Computed values

According to DFT (PBE), the (11-20) facet of Cd1 Mg2 O4 Zn1 in P3m1 (8.4 Å film) has a valence band maximum below the vacuum level of 5.66 eV.
At the HSE06@PBE level, the (11-20) facet of B1 Ga1 P2 in P3m1 (7.0 Å film) shows a valence band maximum below the vacuum level of 5.57 eV.